Computed values

At the DFT (r2SCAN) level, a sheet of SnSiSSe3 (remark: doubtful) shows an ionization energy of 5.9 eV.
According to MACE-MPA-0 (machine-learned potential), ordered In₀.₅Al₀.₅P₀.₅Sb₀.₅ (space group Pmm2) has a bulk modulus B of 60 GPa.
According to PET-MAD-S 1.6 (machine-learned potential), AgS (space group F4̄3m) has a bulk modulus B of 69 GPa.
According to hybrid DFT (HSE06), a sheet of AgBr has a theoretical min. direct gap of 3.088 eV.
According to HSE06@PBE, ordered Ga₀.₅Al₀.₅As₀.₅Sb₀.₅ (space group P3m1) (under biaxial strain of +2% in the (0001) plane, other dimensions fixed) has a theoretical min. direct gap of 0.685 eV.
According to DFT (r2SCAN), Sr2MnTeO6 (space group I4/m) (remark: not the ground state; doubtful: it includes the strain energy of another functional's geometry) has an enthalpy of formation of -2.3 eV per atom.
According to DFT-PBEsol, Si2GeO6 (space group C222) (-0.8% biaxial strain in the (001) plane) (remark: doubtful) has a hole effective mass mh* harmonically averaged over directions of 2.658 m_e.
At the PET-OMat-S+D3(BJ) (machine-learned potential) level, Ti₃Si₃N₈ (space group P6̄) (remark: without LO-TO splitting) shows a highest Γ-point phonon frequency of 955 cm^-1.
At the HSE06@PBE level, a sheet of MoSSe (+4.8% biaxial strain in its plane) shows an E_vac − E_CBM of 4.2 eV.
According to PET-OMat-S (machine-learned potential), Sn₂SiGe₃ (space group Imm2) ((001) in-plane biaxial strain of -0.5%) has an atomic volume of 27 Å3/atom.
According to DFT-PBEsol, Sn3Si3N8 (space group Pm) (+1.2% biaxial strain in the (010) plane) (remark: doubtful) has a hole effective mass mh* harmonically averaged over directions of 1.910 m_e.
At the MACE-MPA-0 (machine-learned potential) level, AgCuSn₂ (space group P3m1) shows an arithmetic mean of the Voigt and Reuss shear moduli of 14.35 GPa, a polycrystalline Young's modulus (Hill) of 39.71 GPa, an elastic stiffness coefficient c11 of 71.68 GPa, an elastic stiffness coefficient c12 of 58.24 GPa, an elastic stiffness coefficient c13 of 40.07 GPa and an elastic stiffness coefficient c33 of 92.79 GPa.
According to DFT-PBEsol, Li4TaBiNb2O12 (space group R3) (+3% uniaxial strain along [0001]) has a unit-cell edge length a of 5.134 Å, a c of 28.64 Å, a ρ of 6.063 g cm⁻³, an avg. NN distance rNN of 1.951 Å, a minimum distance from Li to its nearest neighbors of 1.958 Å and a longest Li bond length in the first coordination shell of 2.256 Å.
At the DFT-PBEsol level, WTi₃C₄ (space group R3̄m) (under biaxial strain of +1.6% in the (101̄0) plane, other dimensions fixed) shows a D(E) averaged from about 0.2 eV below to about 0.2 eV above EF of 0.275 states/eV per atom, a strain energy per atom of 10.90 meV per atom and a ⟨σ∥⟩ (tension positive) of 10.75 GPa.
According to DFT (LDA), a two-dimensional (2D) nanosheet of SnSSe has a theoretical energy gap of 0.9 eV.
At the SevenNet-l3i5 (machine-learned potential) level, ZnZrO₃ (space group R3c) (remark: without LO-TO splitting) shows a highest Γ-point phonon frequency of 707 cm^-1.